First-principles data

According to rev-vdW-DF2, the reaction Mo((CH3)3CN)2(N(CH3)2)2* → Mo((CH3)3CN)(N(CH3)2)2* + (CH3)3CN* on Mo(321) precovered with 1.8 (CH3)3CN per nm² (surface cell area 1.67 nm²) has a Mo-N separation at the saddle point for the dissociating bond of 2.43 angstrom, an imaginary frequency of the transition state (magnitude, rigid slab) of 129 1/cm, a total net Bader charge of the adsorbed species in the TS geometry of -1.61 e and a ZPE correction to the forward barrier of -0.08 eV.